Simulation summary

Within r2SCAN meta-GGA, RhRu2U (space group P4/mmm, tetragonal) is found to have a formation enthalpy of -0.47 eV/atom.
YMnCo4 (space group F-43m) was studied in r2SCAN meta-GGA, where its formation enthalpy equals -0.12 eV/atom.